Q: What does HSE give for V_O defect in the interface region of Al2SiO5 on GaN(0001) (a-Al2SiO5/GaN(0001) Ga-face, interface 1, 2.6 Å into the a-Al2SiO5, site bonded to 2 Si) (remark: one site in one model; this method missed its lab check)?
A: The isotropic Si-29 hyperfine coupling of the atom with the most spin (charge state +1) is -1277.4 MHz.

Q: What does HSE give for interstitial O near the Al2O3/Si(001) interface (0.6 Å into the Si from interface 2, the lower (001) face of Si against Al2O3, bonded to 2 Si at charge 0, bonded to 2 Al at charge -2) (remark: one site in one model; its depth differs with its charge; this method missed its lab check)?
A: The isotropic Si-29 hyperfine coupling of the atom with the most spin (charge state -1) is -280.9 MHz.

Task: estimate the HSE result for an O vacancy near an interface of the Hf0.5Zr0.5O2/SiO2/Si(001) stack (lower Si(001)/a-SiO2 interface (interface 4), 2.6 Å into the a-SiO2, site bonded to 2 Si) (remark: one site in one model; this method missed its lab check).
Answer: isotropic Si-29 hyperfine coupling of the atom with the most spin (charge state +1) -1268.1 MHz

Task: estimate the HSE result for interstitial Cl near the interface of HfO2/SiO2 on Si(001) (model 2) (1.7 Å into the amorphous SiO2 from interface 4, the lower (001) face of Si against SiO2, bonded to 1 Si at charge +1, bonded to 1 Hf + 1 Si at charge -1) (remark: one site in one model; its rebonding leaves an atom further out short of a bond; this method missed its lab check).
Answer: isotropic Si-29 hyperfine coupling of the atom with the most spin (charge state 0) -236.7 MHz

Q: What does HSE give for an O vacancy near the interface of SiO2 on Si3N4 (model 2) (5.4 Å into the amorphous SiO2 from interface 1, at a site bonded to 2 Si) (remark: one site in one model; the carrier is trapped on other atoms nearby; its rebonding leaves an atom further out short of a bond; this method missed its lab check)?
A: The isotropic Si-29 hyperfine coupling of the atom with the most spin (charge state +1) is -1255.2 MHz.

Q: What does HSE give for near-interface V_Ge in a SiO2/Si0.75Ge0.25(110) stack (Si0.75Ge0.25 strained to the Si lattice) (at a depth of 4.8 Å in the Si0.75Ge0.25 from interface 1, with 1 Ge + 3 Si as nearest neighbors) (remark: one site in one model; the defect moves or rebonds away from this site; its rebonding leaves an atom further out short of a bond; this method missed its lab check)?
A: The isotropic Si-29 hyperfine coupling of the atom with the most spin (charge state -3) is -440.8 MHz.

Q: What does HSE give for interstitial H near the interface of Si2N2O on Si(001) (0.4 Å into the amorphous Si2N2O from interface 2, bonded to 1 N at charge +1, bonded to 1 N at charge -1) (remark: one site in one model; the H stays a proton, with its electrons on the stack's own atoms; this method missed its lab check)?
A: The isotropic Si-29 hyperfine coupling of the atom with the most spin (charge state 0) is -261.3 MHz.

Task: estimate the HSE06+D3(BJ) result for an O vacancy near the interface of amorphous SiO2 on single-layer MoS2 (distance to interface 1 = 7.5 Å, in a-SiO2, Si coordination number 2) (remark: one site in one model; this method missed its lab check).
Answer: isotropic Si-29 hyperfine coupling of the atom with the most spin (charge state +1) -1089.6 MHz

Q: What does HSE give for an O vacancy near the interface of amorphous SiO2 on β-Ga2O3(-201) (1.3 Å into the amorphous SiO2 from interface 2, at a site bonded to 2 Si) (remark: one site in one model; this method missed its lab check)?
A: The isotropic Si-29 hyperfine coupling of the atom with the most spin (charge state +1) is -1230.8 MHz.

Task: estimate the HSE result for the H-decorated N vacancy close to the interface of Si3N4 on Si(001) (within non-crystalline Si3N4, 3.7 Å from interface no. 1) (remark: one site in one model; the passivant doesn't stay bonded at the defect; its depth differs with its charge; this method missed its lab check).
Answer: isotropic Si-29 hyperfine coupling of the atom with the most spin (charge state +1) -386.8 MHz

Q: What does HSE give for an O-vacancy–F complex near the interface of SiO2 on Si0.25Ge0.75(001) at its own relaxed lattice constant (within non-crystalline SiO2, 0.0 Å from interface no. 1) (remark: one site in one model; its depth differs with its charge; this method missed its lab check)?
A: The isotropic Si-29 hyperfine coupling of the atom with the most spin (charge state 0) is -366.8 MHz.

Q: What does HSE give for a missing Si atom near the interface of pseudomorphic Si on Si0.75Ge0.25(001) (at a depth of 7.6 Å in the Si0.75Ge0.25 from interface 1, with 1 Ge + 3 Si as nearest neighbors) (remark: one site in one model; this method missed its lab check)?
A: The isotropic Si-29 hyperfine coupling of the atom with the most spin (charge state -1) is -136.7 MHz.

Task: estimate the HSE result for an In dangling bond (backed by two P and one O) with Si in place of the In near the interface of Al2O3 on In-terminated InP(001) (0.3 Å from interface 2 on the InP side, bottom cation-terminated InP(001) surface in contact with Al2O3) (remark: one site in one model; this method missed its lab check).
Answer: isotropic Si-29 hyperfine coupling of the atom with the most spin (charge state -1) -228.9 MHz

Q: What does HSE give for near-interface B_Si–H complex in SiO2/Si(001) model 2 (located in Si, interface 1 at a distance of 8.0 Å) (remark: one site in one model; this method missed its lab check)?
A: The isotropic Si-29 hyperfine coupling of the atom with the most spin (charge state -1) is -115.5 MHz.